compound & functional & remark & std. dev. over sites of the occupied defect KS level, charge 0 [eV] \\
\hline
oxygen vacancy (V_O) in amorphous indium aluminum oxide with In:Al = 2:1 & DD-PBE0 & a learned potential made the glass; leaves out levels buried in the valence band; some of its traps are shallow in r2SCAN, and may ionise in a larger cell & 0.40 \\